B3LYP run on NdCu16Zn7AlGe7S32 (Cm) finished: volume = 20 Å³/atom
r2SCAN run on Ti2Mo7CuGe5C6 (P31m) finished: density = 7.62 g/cm³, energy above competing phases = 127 meV/atom, cohesive energy = 5.81 eV/atom, states at Fermi level = 0.34 per eV per atom
r2SCAN+rVV10 run on SrRhZn (P4/nmm) finished: bulk modulus = 51 GPa
r2SCAN+rVV10 run on TlCd3TiTa3O14 (R-3m) finished: formation energy = -2.5 eV/atom
r2SCAN run on Ti3Ni20B6 (Fm-3m) finished: volume = 10 Å³/atom
r2SCAN+rVV10 run on NaCu2Ga3 (P4/nmm) finished: formation energy = 0.0 eV/atom
r2SCAN+rVV10 run on Bi2OF4(100) surface (C2/c) finished: surface energy = 0.5 J/m2
HSE06 run on Zn6As3Br2Cl (I212121) finished: calculated band gap = 2.2 eV
band alignment (HSE06, as a correction to r2SCAN+rVV10) run on Cs3TlW2S8(010) surface (Pc), against: water finished: margin for making hydrogen at pH 7 by HSE06 = 0.82 eV, margin for making oxygen at pH 7 by HSE06 = 0.84 eV, limiting margin for splitting neutral water by HSE06 = 0.82 eV
PBE0 run on GdIn3Ga8F36 (P-3m1) finished: volume = 15 Å³/atom
r2SCAN run on SbB3O6 (Pa-3) finished: volume = 18 Å³/atom
r2SCAN run on Hf3CoSi3 (Cmcm) finished: volume = 16 Å³/atom
r2SCAN run on Ni24Ru3OsZn4 (Pm-3m) finished: density = 9.94 g/cm³, energy above competing phases = 50 meV/atom, cohesive energy = 4.53 eV/atom, states at Fermi level = 0.83 per eV per atom
HSE06 (on a learned potential's structures, which DFT didn't relax again where its forces were small, with any size correction from that potential's own relaxations, and in HSE06's lattice) run on 9R-SiC (R3m), ion: Cu, by: interstitial, directions: 1 finished: migration barrier for interstitial Cu along the easiest path, by HSE06 = 1.66 eV
HSE06 run on BiAl(BO3)2 (R-3) finished: volume = 10 Å³/atom
r2SCAN run on BeInSiN3 (Cc) finished: density = 5.23 g/cm³, energy above competing phases = 62 meV/atom, cohesive energy = 5.10 eV/atom
r2SCAN+rVV10 run on YSi (Fm-3m) finished: formation energy = -0.5 eV/atom; vs expt.: YSi (Cmcm): formation enthalpy -135 kJ/mol (298 K)
BEEF-vdW, on RPBE's structures run on ZrZnAs2(001) surface (Pmmn), slab: large finished: adsorption energy of H by BEEF-vdW = 0.41 eV, adsorption energy of OH by BEEF-vdW = 0.56 eV, adsorption energy of H less that of OH by BEEF-vdW = -0.15 eV
r2SCAN+rVV10 run on pyrite-type CdSe2 (Pa-3) finished: volume = 24 Å³/atom
r2SCAN run on W6Re2PtC7 (P-3m1) finished: net magnetic moment = 0.0 μB/atom
HSE06 run on ThB2O5 (P2_1/c) finished: net magnetic moment = 0.0 μB/atom
r2SCAN run on CsCl-type HfCo finished: largest atomic moment = 1.44 μB, magnetisation = 0.35 T, size of the spin polarisation at Fermi level = 63 %, lead of parallel spins over the best other order = 34.1 meV per magnetic atom
r2SCAN run on Hf5Ta2N10 (C2/m) finished: density = 9.35 g/cm³, energy above competing phases = 149 meV/atom, cohesive energy = 7.16 eV/atom
r2SCAN+rVV10 run on Mg2Zn16P6Se9 (F222) finished: bulk modulus = 70 GPa